Calculated properties

Task: estimate the PBEsol on r2SCAN+rVV10 geometries result for a perovskite superlattice with SrTiO3 and SrZrO3 layered parallel to the (110) plane (alternating 2 and 2 cation layers, stress-free, SG Pc (No. 7), pseudocubic a ≤ b) (remark: not checked against measurements).
Answer: site-averaged aa component of the Zr Born effective charge tensor 6.37 e, mean Born effective charge Z*_bb of Zr 6.37 e, mean Z*_cc(Zr) 6.00 e, site-averaged aa component of the O Born effective charge tensor -2.96 e, mean Born effective charge Z*_bb of O -2.96 e and mean Z*_cc(O) -2.75 e

Task: estimate the PBEsol on r2SCAN+rVV10 geometries result for SrZrO3 (perovskite, 8 f.u.) with Y-for-Sr substitution (×2) and Sr vacancy (×1) (lowest in energy of the configurations tested, no applied stress, space group Pm, referred to pseudocubic axes a ≤ b ≤ c) (remark: not checked against measurements).
Answer: site-averaged aa component of the Zr Born effective charge tensor 5.65 e, mean Born effective charge Z*_bb of Zr 5.82 e, mean Z*_cc(Zr) 5.92 e, site-averaged aa component of the O Born effective charge tensor -2.71 e, mean Born effective charge Z*_bb of O -2.75 e and mean Z*_cc(O) -2.81 e